{"compound": "MoCr", "system": "(010) film, about 11 Å thick ({110} on the underlying cubic axes), with Ta for the outermost Cr", "method": "rSCAN", "workfunction [eV]": 5.1}
{"compound": "Ir3Pt", "space_group": "I4/mmm", "system": "Cu substituting for Pt, 1 in 8", "method": "DFT-PBEsol", "substitution energy E_sub [eV]": 0.2}
{"compound": "MgPb3S2Se2", "space_group": "R3m, No. 160", "system": "(11-20) surface, 8.2-Å-thick slab", "method": "DFT-HSE06", "calculated lowest direct band-gap energy E_dir [eV]": 2.175}
{"compound": "AuPd2", "space_group": "C2/c, No. 15", "system": "(001) surface, 6.9-Å-thick slab", "method": "DFT-PBEsol", "workfunction [eV]": 5.5}
{"compound": "MgSe2Zn", "space_group": "Pmc2_1, No. 26", "system": "(010) surface, 7.1-Å-thick slab", "method": "PET-MAD-S 1.6 (machine-learned potential)", "surface energy σ [J m-2]": 0.5}
{"compound": "Al3As3Ga2Sb2", "space_group": "Imm2, No. 44", "system": "(010) surface, 8.3-Å-thick slab", "method": "r2SCAN+rVV10+SOC", "remark": "doubtful: it includes the strain energy of another functional's geometry", "surface energy σ [J m-2]": 0.8}
{"compound": "O3Sr", "space_group": "Aea2, No. 41", "method": "SevenNet-0 (machine-learned potential)", "remark": "doubtful: it relaxed to a cell whose proportions differ from the given one's by over 8%", "formation energy from the elements [eV per atom]": -1.4}
{"compound": "B1 PbS", "system": "substitutional Mg on the Pb site, x_Mg = 3.7%", "experimental value": "undoped PbS (NaCl type, Fm-3m): band gap 0.42 eV (300 K, direct)", "method": "DFT-r2SCAN", "calculated widest DOS gap near the Fermi level E_F [eV]": 0.792, "calculated HOMO-LUMO gap [eV]": 0.792}
{"compound": "Co4NiRu3", "space_group": "P-4m2, No. 115", "method": "DFT-PBEsol", "net spin moment [Bohr magnetons per atom]": 0.5}
{"compound": "Al3Cu4", "space_group": "R-3, No. 148", "system": "neutral Al vacancy, 28-site supercell, μ_Cu at the Cu-rich limit", "method": "DFT-r2SCAN", "defect formation energy [eV]": 0.3}
{"compound": "CaO8Ti4", "space_group": "R-3m, No. 166", "system": "neutral O vacancy (site 1 of 2), 26-atom host supercell, chemical potentials taken from the elemental phases", "method": "DFT-PBEsol", "defect formation energy [eV]": 5.8}
{"compound": "AgFeO8S2", "space_group": "C2/m, No. 12", "system": "neutral O self-interstitial, 36-atom host supercell, chemical potentials taken from the elemental phases", "method": "DFT-HSE06", "remark": "not the ground state", "defect formation energy [eV]": 2.1}